First-principles data

crystal	system	functional	remark	result
clean Si(111)-2×2 with adatoms	reaction SiH3Cl(g) → SiH2Cl* + H* (dissociative adsorption; SiH2Cl goes to the Si rest atom and H to the Si adatom) at an adatom and the nearest rest atom (bare Si and bare Si), periodic cell with a 1.54 nm² cross section	transition-state theory on HSE06-D3(BJ)//r²SCAN+rVV10	r2SCAN+rVV10 missed its lab check on barriers	log_10 k(800 °C) for barrier crossing by the adsorbed reactant (k in s⁻¹) 8.9; log_10 k(1000 °C) for barrier crossing by the adsorbed reactant (k in s⁻¹) 9.2
am-InGaZnO4	O atom (bonded to 2 In and 1 Zn; 2.61 Å from the defect) at an O vacancy holding one H (charge -1; as H on metal; the missing O was bonded to 1 In, 1 Ga and 2 Zn; nearest metals Ga at 2.0 Å, In at 2.1 Å, Zn at 2.3 Å, Zn at 2.4 Å and In at 3.6 Å)	HSE06 on r²SCAN geometries	such values missed their lab check; a learned potential made the glass; it may ionize in a larger cell; metals trap two of the electrons, and in HSE06 such forms are almost never as stable as charge +1	C_Q(¹⁷O) 4.92 MHz
non-crystalline SiO2 carrying 4.1 OH per nm² of surface	surface O atom (bonded to Si, and to C of the adsorbate; 0.4 Å below the adsorbate-free surface's top heavy atom) beside reacted CF2 (inserted into a surface Si-O bond), θ = 0.69 nm⁻²	PBEsol ΔSCF on r²SCAN+rVV10 geometries	its lab check passed, but had no case like this; one small patch, and a learned potential made the glass; the surface is metastable, as it has a lower form; other products may be lower	O 1s XPS binding energy referred to the vacuum level of the surface before adsorption and calibrated to a single measured peak 538.72 eV; O 1s chemical shift referenced to the substrate's own O 1s line 0.56 eV
hydroxylated m-HfO2(-111) slab with 2.3 singly coordinated and 2.3 bridge-bonded OH groups per nm² of surface	surface Hf atom (bonded to 6 O, and to O of the adsorbate; 1.8 Å below the adsorbate-free surface's top heavy atom) beside intact adsorbed H2O, θ = 0.76 nm⁻²	r²SCAN on r²SCAN+rVV10 geometries	-	ground-state q_Bader(Hf) 2.67 e; Q_Bader of Hf (final state, incl. core-hole charge) 2.81 e
B-Ta2O5	substitutional N on the O site (NO), 8f site, 2-fold Ta coordination, ⟨d⟩ = 1.92 Å	HSE	this charge state isn't settled	nearest-neighbour N–O distance, charge state +5 1.21 angstrom; off-center displacement of N (charge state +5) 1.82 angstrom; nearest-neighbour N–O distance, charge state +2 1.34 angstrom; off-center displacement of N (charge state +2) 0.79 angstrom; nearest-neighbour N–Ta distance, charge state -1 1.81 angstrom; off-center displacement of N (charge state -1) 0.09 angstrom
polar orthorhombic (Pca21) ZrO2 with Ti on 6.25% of the cation sites	ε = -2% (biaxial), (001) film, Zr30Ti2O64 SQS supercell, uniform P reversal along the tetragonal-mediated path	r²SCAN	not checked against measurements	polarization reversal barrier 44.5 meV per formula unit; reaction energy of polarization switching, E_final − E_initial, without dopant rearrangement 2.7 meV per formula unit; switched charge density along c divided by two (P_s) 59.3 μC/cm²
Rh(111) (clean surface)	surface Rh atom (bonded to 9 Rh, and to 2 C and Ru of the adsorbate; 0.3 Å above the adsorbate-free surface's top heavy atom) beside intact adsorbed Ru(EtCp)2, θ = 1.01 nm⁻²	r²SCAN on r²SCAN+rVV10 geometries	partly dissociated, with a bond stretched by over 18%	ground-state q_Bader(Rh) 0.06 e; Q_Bader of Rh (final state, incl. core-hole charge) -0.05 e
Cl-transfer step from adsorbed CH3Cl to the Ru(0001) surface, CH3Cl* → CH3* + Cl*	-	RPBE//rev-vdW-DF2	not checked against measurements	surface reaction energy ΔE, each adsorbate in its own cell -1.55 eV